Calculated properties

With B3LYP-D4/C-PCM, we obtain for water-induced rupture of the Ge–Ge bond in the model SiGe cluster GeH(GeH3)(SiH3)-GeH3 in aqueous medium (adduct-free direct route in pure H₂O, 3 explicit waters in addition to the reactants) (remark: this method missed its lab check; a lower path may exist; ωB97M-V's barriers for Ge and SiGe are far above those from measured etch rates) a ΔG at 25 °C from the lower to the upper of the two points defining the ωB97M-V barrier of 183.1 kJ/mol. Calculations on Si-N bond breaking in silicon nitride (modeled by the cluster Si(NH2)3-NHSiH3) by an aqueous HF/HOAc etchant (extra explicit H2O: 3, etchant: 1 mol/L, preassociated, mechanism: associative) with B3LYP-D4/C-PCM (remark: this method missed its lab check; probably overstates the barrier, as another protonated group would leave first; ωB97M-V's Si-N barriers are far below those from measured etch rates) yield a ΔG at 25 °C from the lower to the upper of the two points defining the ωB97M-V barrier of 23.3 kJ/mol. With B3LYP-D4/C-PCM, we obtain for the oxidation of the Si–Si bond in the silicon cluster model SiH2(OH)–SiH2SiH3 by aqueous peracetic acid (3 more waters included explicitly, 1 mol dm⁻³ etchant, oxidation proceeds stepwise) (remark: this method missed its lab check) a ΔG at 25 °C from the lower to the upper of the two points defining the ωB97M-V barrier of 75.8 kJ/mol. Calculations on the aqueous cleavage of the Si-O bond of SiF3-OSO2OH (a cluster model of SiO2 in sulfuric acid) by HF (3 further explicit waters, etchant at 1 mol/L, associative path) with B3LYP-D4/C-PCM (remark: this method missed its lab check) yield a ΔG at 25 °C from the lower to the upper of the two points defining the ωB97M-V barrier of 23.6 kJ/mol. With B3LYP-D4/C-PCM, we obtain for the oxidation of the Si–Ge bond in the SiGe cluster model Si(GeH3)3-GeH3 by HO2⁻ in water (3 more waters included explicitly, 1 mol dm⁻³ etchant, oxidation proceeds stepwise) (remark: this method missed its lab check; ωB97M-V's barriers for Ge and SiGe are far above those from measured etch rates) a ΔG at 25 °C from the lower to the upper of the two points defining the ωB97M-V barrier of 68.3 kJ/mol. Calculations on the aqueous cleavage of the Ti-O bond of Ti(OH)2F-OTi(OH)3 (a cluster model of TiO2) by HF (3 further explicit waters, etchant at 1 mol/L, a path on which the metal first binds the new group) with B3LYP-D4/C-PCM (remark: this method missed its lab check; the metal has fewer neighbors than in many solids, so may react far more easily than its film; the metal may hold too few waters; ωB97M-V's barriers on metals are below measured ones; forms with a further bridge, which can be much lower, were left out) yield a ΔG at 25 °C from the lower to the upper of the two points defining the ωB97M-V barrier of 49.2 kJ/mol. With B3LYP-D4/C-PCM, we obtain for the aqueous cleavage of the Si-C bond of Si(OH)F2-CH3 (a cluster model of a low-k organosilicate) by HF2⁻ (3 further explicit waters, etchant at 1 mol/L, associative path) (remark: this method missed its lab check; B3LYP-D4 and ωB97M-V disagree, so the saddle may be misplaced) a ΔG at 25 °C from the lower to the upper of the two points defining the ωB97M-V barrier of 156.0 kJ/mol. With B3LYP-D4/C-PCM, we obtain for Si–O bond cleavage in Si(OSiH3)(OH)2-OSiH3 (a cluster model of SiO2) by H2O2 in aqueous solution with the reagent's O–O bond left intact (with 3 extra explicit water molecules and 1 M etchant, via an associative route) (remark: this method missed its lab check) a ΔG at 25 °C from the lower to the upper of the two points defining the ωB97M-V barrier of 86.2 kJ/mol. With B3LYP-D4/C-PCM, we obtain for aqueous-phase scission of the silicon–oxygen bond in Si(OSiH3)2(OH)-OSiH3 (a molecular model for SiO2) by the OH⁻ ion (with 3 extra explicit water molecules and 1 M etchant, via an associative route) (remark: this method missed its lab check) a ΔG at 25 °C from the lower to the upper of the two points defining the ωB97M-V barrier of 83.9 kJ/mol. Calculations on the aqueous cleavage of the Si-O bond of Si(OH)3-OSi(OH)3 (a cluster model of SiO2) by water (helped by ethylenediamine) (3 further explicit waters, etchant at 1 mol/L, associative path) with B3LYP-D4/C-PCM (remark: this method missed its lab check) yield a ΔG at 25 °C from the lower to the upper of the two points defining the ωB97M-V barrier of 31.6 kJ/mol. Calculations on the breaking of the silicon-silicon bond in Si(OH)3-SiH3 (a molecular model of silicon) by liquid water (associative pathway in pure water, 3 extra explicit H2O) with B3LYP-D4/C-PCM (remark: this method missed its lab check) yield a ΔG at 25 °C from the lower to the upper of the two points defining the ωB97M-V barrier of 107.5 kJ/mol. Calculations on the aqueous oxidation of the Si-Si bond of SiF-Si at a corner of a ten-atom cage cut from silicon and capped with H, as on a (111) face (a cluster model of silicon) by peracetic acid (3 further explicit waters, etchant at 1 mol/L, multistep oxidation) with B3LYP-D4/C-PCM (remark: this method missed its lab check) yield a ΔG at 25 °C from the lower to the upper of the two points defining the ωB97M-V barrier of 81.9 kJ/mol. Calculations on the aqueous cleavage of the Si-O bond of Si(OH)3-OSiF3 (a cluster model of SiO2) by HF2⁻ (3 further explicit waters, etchant at 1 mol/L, associative path) with B3LYP-D4/C-PCM (remark: this method missed its lab check) yield a ΔG at 25 °C from the lower to the upper of the two points defining the ωB97M-V barrier of 27.8 kJ/mol. With B3LYP-D4/C-PCM, we obtain for the H2F3⁻-induced splitting of the Si–N bond of the water-solvated silicon nitride cluster Si(NH2)2F-NHSiH3 (with 3 extra explicit water molecules and 1 M etchant, via an associative route) (remark: this method missed its lab check; probably overstates the barrier, as another protonated group would leave first; ωB97M-V's Si-N barriers are far below those from measured etch rates) a ΔG at 25 °C from the lower to the upper of the two points defining the ωB97M-V barrier of 44.2 kJ/mol. Calculations on aqueous-phase scission of the germanium–silicon bond in Ge(SiH3)3-SiH3 (a molecular model for SiGe) by the HF2⁻ ion (microsolvated by 3 additional H2O, c(etchant) = 1 mol/L, direct path without an adduct) with B3LYP-D4/C-PCM (remark: this method missed its lab check; ωB97M-V's barriers for Ge and SiGe are far above those from measured etch rates) yield a ΔG at 25 °C from the lower to the upper of the two points defining the ωB97M-V barrier of 191.1 kJ/mol. With B3LYP-D4/C-PCM, we obtain for Si–O bond cleavage by aqueous F⁻ in the low-k organosilicate cluster model Si(CH3)3-OH (with 3 extra explicit water molecules and 1 M etchant, via an associative route) (remark: this method missed its lab check) a ΔG at 25 °C from the lower to the upper of the two points defining the ωB97M-V barrier of 103.9 kJ/mol. With B3LYP-D4/C-PCM, we obtain for water attack on cluster-modeled MoO3 (MoO2(OH)-OMoO2OH) with Mo-O bond rupture in aqueous solution (hydrolysis in pure H₂O, 3 explicit waters in addition to the reactants) (remark: this method missed its lab check; rough, as its top isn't a saddle; the metal has fewer neighbors than in many solids, so may react far more easily than its film; the metal may hold too few waters; ωB97M-V's barriers on metals are below measured ones; forms with a further bridge, which can be much lower, were left out) a ΔG at 25 °C from the lower to the upper of the two points defining the ωB97M-V barrier of 0.7 kJ/mol. Calculations on the reaction of H3PO4(aq) with the low-k SiOCH model cluster Si(CH3)3-OSiH3 that cleaves the Si–O bond (microsolvated by 3 additional H2O, c(etchant) = 1 mol/L, direct path without an adduct) with B3LYP-D4/C-PCM (remark: this method missed its lab check) yield a ΔG at 25 °C from the lower to the upper of the two points defining the ωB97M-V barrier of 109.5 kJ/mol. With B3LYP-D4/C-PCM, we obtain for the aqueous cleavage of the Si-Si bond of SiH(OSiH3)(SiH3)-SiH3 (a cluster model of silicon's native oxide) by F⁻ (with 3 extra explicit water molecules and 1 M etchant, via an associative route) (remark: this method missed its lab check; B3LYP-D4 and ωB97M-V disagree, so the saddle may be misplaced) a ΔG at 25 °C from the lower to the upper of the two points defining the ωB97M-V barrier of 95.2 kJ/mol. Calculations on the aqueous cleavage of the Si-N bond of Si(NH2)3-NH2 (a cluster model of silicon nitride) by OH⁻ with N(CH3)4⁺ (3 further explicit waters, etchant at 1 mol/L, its parts already together, associative path) with B3LYP-D4/C-PCM (remark: this method missed its lab check; ωB97M-V's Si-N barriers are far below those from measured etch rates) yield a ΔG at 25 °C from the lower to the upper of the two points defining the ωB97M-V barrier of 74.3 kJ/mol. Calculations on the aqueous cleavage of the Si-O bond of Si(CH3)3-OSi(OH)3 (a cluster model of a silylated oxide or low-k film) by OH⁻ with N(CH3)4⁺ (extra explicit H2O: 3, etchant: 1 mol/L, preassociated, mechanism: associative) with B3LYP-D4/C-PCM (remark: this method missed its lab check) yield a ΔG at 25 °C from the lower to the upper of the two points defining the ωB97M-V barrier of 102.9 kJ/mol. Calculations on F⁻-induced Si–N bond scission in Si(NH2)2(OH)-NHSiH3 (a cluster representing silicon nitride) in water (with 3 extra explicit water molecules and 1 M etchant, via an associative route) with B3LYP-D4/C-PCM (remark: this method missed its lab check; ωB97M-V's Si-N barriers are far below those from measured etch rates) yield a ΔG at 25 °C from the lower to the upper of the two points defining the ωB97M-V barrier of 85.8 kJ/mol. Calculations on H2O2-induced Zr–N bond breaking without O–O dissociation at an oxidized zirconium nitride surface in water (cluster model: Zr(OH)3-NHZr(OH)3) (3 additional explicit water molecules, 1 M etchant, pathway in which the metal first binds the incoming group) with B3LYP-D4/C-PCM (remark: this method missed its lab check; the metal has fewer neighbors than in many solids, so may react far more easily than its film; the metal may hold too few waters; ωB97M-V's barriers on metals are below measured ones; forms with a further bridge, which can be much lower, were left out) yield a ΔG at 25 °C from the lower to the upper of the two points defining the ωB97M-V barrier of 38.5 kJ/mol. With B3LYP-D4/C-PCM, we obtain for F⁻-induced Si–N bond scission in Si(OH)2F-NHSiH3 (a cluster representing silicon nitride) in water (with 3 extra explicit water molecules and 1 M etchant, via an associative route) (remark: this method missed its lab check; ωB97M-V's Si-N barriers are far below those from measured etch rates) a ΔG at 25 °C from the lower to the upper of the two points defining the ωB97M-V barrier of 52.7 kJ/mol. With B3LYP-D4/C-PCM, we obtain for the aqueous cleavage of the Ga-Sb bond of GaCl2(H2O)-SbH2 (a cluster model of GaSb) by HCl (3 further explicit waters, etchant at 1 mol/L, its parts already together, a path on which the metal first binds the new group) (remark: this method missed its lab check; the metal has fewer neighbors than in many solids, so may react far more easily than its film; the metal may hold too few waters; ωB97M-V's barriers on metals are below measured ones) a ΔG at 25 °C from the lower to the upper of the two points defining the ωB97M-V barrier of 66.4 kJ/mol. Calculations on the aqueous cleavage of the Si-O bond of Si((CH2)3NH2)(OH)2-OSiH3 (a cluster model of a low-k film or a silane's monolayer) by HF2⁻ (3 further explicit waters, etchant at 1 mol/L, associative path) with B3LYP-D4/C-PCM (remark: this method missed its lab check) yield a ΔG at 25 °C from the lower to the upper of the two points defining the ωB97M-V barrier of 61.2 kJ/mol. Calculations on the oxidation of the Ge–Si bond in SiGe (modeled by the cluster GeH2(SiH3)-SiH3) by H2O2 combined with HF in aqueous solution (3 extra waters included explicitly, relative to the preassociated etchant at 1 M, single-step oxidation path) with B3LYP-D4/C-PCM (remark: this method missed its lab check; ωB97M-V's barriers for Ge and SiGe are far above those from measured etch rates) yield a ΔG at 25 °C from the lower to the upper of the two points defining the ωB97M-V barrier of 117.3 kJ/mol. With B3LYP-D4/C-PCM, we obtain for the breaking of the silicon-silicon bond in Si(SiH3)2(OH)-SiH3 (a molecular model of silicon) by liquid water (associative pathway in pure water, 6 extra explicit H2O) (remark: this method missed its lab check) a ΔG at 25 °C from the lower to the upper of the two points defining the ωB97M-V barrier of 101.6 kJ/mol. Calculations on the aqueous cleavage of the Si-Si bond of Si(BH3⁻)(SiH3)(OH)-SiH3 (a cluster model of silicon with boron) by HF2⁻ (3 further explicit waters, etchant at 1 mol/L, direct path with no adduct) with B3LYP-D4/C-PCM (remark: this method missed its lab check; continuum solvation is poor at so high a charge) yield a ΔG at 25 °C from the lower to the upper of the two points defining the ωB97M-V barrier of 106.6 kJ/mol. With B3LYP-D4/C-PCM, we obtain for the breaking of the silicon-silicon bond in Si(SiH3)3-SiH3 (a molecular model of silicon) by the HF2⁻ ion in water (with 3 extra explicit water molecules and 1 M etchant, via an associative route) (remark: this method missed its lab check) a ΔG at 25 °C from the lower to the upper of the two points defining the ωB97M-V barrier of 156.8 kJ/mol. With B3LYP-D4/C-PCM, we obtain for aqueous-phase scission of the germanium–silicon bond in GeH2(SiH3)-SiH3 (a molecular model for SiGe) by the OH⁻ ion (microsolvated by 3 additional H2O, c(etchant) = 1 mol/L, direct path without an adduct) (remark: this method missed its lab check; ωB97M-V's barriers for Ge and SiGe are far above those from measured etch rates) a ΔG at 25 °C from the lower to the upper of the two points defining the ωB97M-V barrier of 122.4 kJ/mol. Calculations on Si-Si dimer bond cleavage by aqueous OH⁻ at SiH-Si in the H-terminated nine-atom Si(100) cage cluster model of silicon (with 3 extra explicit water molecules and 1 M etchant, via an associative route) with B3LYP-D4/C-PCM (remark: this method missed its lab check) yield a ΔG at 25 °C from the lower to the upper of the two points defining the ωB97M-V barrier of 60.4 kJ/mol.